orthorhombic CuC2N3 [Cmcm, #63], -1% uniaxial strain along [001] by r²SCAN+D3(BJ) (remark: doubtful: it relaxed to a cell whose proportions differ from the given one's by over 8%) -> hole effective mass m_h* harmonically averaged over directions 1.013 m₀, strain energy 0.309 meV atom⁻¹, uniaxial stress (+ tensile, − compressive) -0.622 GPa
trigonal BaMgAg2Ta2O8 [P-3, #147] by DFT-LDA (remark: doubtful) -> hole effective mass m_h* harmonically averaged over directions 4.342 m₀
hexagonal RbY2TlSe4 [P-6m2, #187], +2% biaxial strain in the (11-20) plane, other dimensions held by LAK -> hole effective mass m_h* harmonically averaged over directions 0.760 m₀
rhombohedral CdBe2S2Se [R3m, #160] by r2SCAN meta-GGA -> hole effective mass m_h* harmonically averaged over directions 0.499 m₀, shear modulus (VRH average) 35.98 GPa, Hill-averaged Young's modulus 92.72 GPa, elastic modulus C11 113.9 GPa, elastic modulus C12 45.77 GPa
tetragonal InB4PSb4 [I-4, #82] by PBEsol+D3 -> hole effective mass m_h* harmonically averaged over directions 0.235 m₀
tetragonal PbMgS2 [I-42d, #122] by SCAN+rVV10 -> hole effective mass m_h* harmonically averaged over directions 0.749 m₀
monoclinic C2H8ZnN2O4Te2 [P2_1/c, #14], at 8 GPa by r2SCAN meta-GGA (remark: doubtful) -> hole effective mass m_h* harmonically averaged over directions 0.819 m₀
trigonal AgAlS2 [P3m1, #156], +4.5% shear strain between [1-100] and [0001] by DFT-LDA -> hole effective mass m_h* harmonically averaged over directions 0.676 m₀, strain energy 2.292 meV atom⁻¹, shearing stress 0.942 GPa
monoclinic C12H8AgN5Te3 [C2, #5] by r2SCAN meta-GGA -> hole effective mass m_h* harmonically averaged over directions 0.673 m₀
trigonal LaZrNbO6 [P-31c, #163] by r2SCAN meta-GGA (remark: doubtful) -> hole effective mass m_h* harmonically averaged over directions 1.868 m₀
hexagonal NaAlO2 [P6_3/mmc, #194], on the lattice of AgAlO2 by WC -> hole effective mass m_h* harmonically averaged over directions 1.046 m₀
monoclinic S2As2O9 [P2_1/c, #14], at 1.5 GPa by r²SCAN+D3(BJ)+SOC -> hole effective mass m_h* harmonically averaged over directions 2.175 m₀